[LDA] RuPdGeSi (Pmn2₁), substitutional Pb impurity at the Si site, 1 out of 8 (remark: doubtful: it includes the strain energy of another functional's geometry): ΔE_sub = 2.33 eV
[r2SCAN] Ti₃RuPd₄ (P4/mmm), substitutional Pt impurity at the Pd site (next to 8 Pd, 1 Ru and 5 Ti), 1 out of 16: ΔE_sub = -0.56 eV
[SCAN+rVV10] Pt₂AgCuAl₄ (Pmm2), substitutional Cd impurity at the Al site (site 4 of 4), 1 out of 16 (remark: doubtful: it includes the strain energy of another functional's geometry): ΔE_sub = 0.87 eV
[r2SCAN] Ti₂Co₄Al₃ (P3̄m1), substitutional Si impurity at the Al site (14-fold site), 1 out of 12 (remark: doubtful): ΔE_sub = 0.15 eV
[PET-OMat-S (machine-learned potential)] Ta2Sn3Se10 (P-1), In substituting for Sn (site 1 of 2), 1 in 6 (remark: doubtful: it includes the strain energy of another functional's geometry): ΔE_sub = -0.01 eV
[rev-vdW-DF2] CuInTe₂ (Pmn2₁), substitutional Cd impurity at the Cu site, 1 out of 8 (remark: doubtful: it includes the strain energy of another functional's geometry): ΔE_sub = -0.17 eV
[AM05] VCo₂Si₃ (R3m), substitutional Fe impurity at the Co site (next to 5 Si and 3 V), 1 out of 8 (remark: doubtful: it includes the strain energy of another functional's geometry): ΔE_sub = 0.44 eV
[PBEsol] InN, substitutional As impurity at the In site, 1 out of 24: ΔE_sub = 1.50 eV
[r2SCAN+rVV10] cubic CaSiO₃ perovskite (Pm3̄m), substitutional Ru impurity at the Si site, 1 out of 7: ΔE_sub = 6.70 eV
[PBEsol] In₃AlP₂Sb₂ (P1), substitutional Ga impurity at the Al site (next to 3 P and 1 Sb), 1 out of 4 (remark: doubtful: it includes the strain energy of another functional's geometry): ΔE_sub = 0.33 eV
[HSE06] MgCdSi₂P₄ (I4̄), substitutional Hg impurity at the Cd site, 1 out of 4 (remark: doubtful: it includes the strain energy of another functional's geometry): ΔE_sub = 0.54 eV
[SOGGA11] pseudolyonsite (Cu₃V₂O₈), substitutional Ru impurity at the vanadium site, 1 out of 4 (remark: not the ground state; doubtful: it includes the strain energy of another functional's geometry): ΔE_sub = 5.13 eV